First-principles data

r²SCAN gives Na2NiSe2 (Cmc21) an energy above the convex hull of 19 meV atom⁻¹, a cohesive energy per atom of 3.25 eV per atom and a mass density of 4.11 g/cm3.
r²SCAN gives NaBa₃Nd₃Si₆O₂₀ (No. 40) a modulus of elasticity in shear of 44.1 GPa, a tensile modulus of 114 GPa, a Poisson ratio (ν) of 0.29, a mass density of 4.47 g/cm3, a K of 91.9 GPa and a universal anisotropic index of 0.06.
r²SCAN+U predicts that CoRhF₆ (No. 5) has a Co 3d electron count per atom (filled states) of 7.0, a centroid of the occupied Co 3d PDOS (E_VBM = 0) of -2.84 eV, a Rh 4d electron count per atom (filled states) of 6.7, a centroid of the occupied Rh 4d PDOS (E_VBM = 0) of -3.15 eV, a F 2p electron count per atom (filled states) of 5.6 and a centroid of the occupied F 2p PDOS (E_VBM = 0) of -4.10 eV.
r²SCAN+rVV10 predicts that Ca₃SbBr₃ (No. 221) has a shortest Ca–Br distance of 3.03 Å and a shortest Ca–Sb distance of 3.03 Å.
r²SCAN shifted to the HSE06 gap gives Sr₃Zr₂O₇ (No. 139) an ordinary refractive index at 589 nm of 1.96 and a refractive index at 589 nm for light polarized along c of 1.98.
r²SCAN gives HfZr4C4 (I4/m) a volume per atom of 14.5 Å³/atom.
r²SCAN predicts that Ag₆SnSb (No. 25) has an ωp of 4.71 eV, an rms Fermi velocity ⟨v_F²⟩^(1/2) of 8.51 ×10⁵ m/s, a figure of merit ρ0λ of 19.8 ×10⁻¹⁶ Ω m², an ωp,min of 4.21 eV, a maximum plasma frequency of 5.40 eV and a resistivity × MFP along the best axis of 16.4 ×10⁻¹⁶ Ω m².
r²SCAN+U predicts that NbVO₄ (No. 15) has an elastic stiffness C44 of 5.9 GPa, an elastic stiffness C55 of 144 GPa, an elastic stiffness C66 of 51.2 GPa, an elastic stiffness C15 of 22.1 GPa, an elastic stiffness C25 of 20.1 GPa and an elastic stiffness C35 of 6.5 GPa.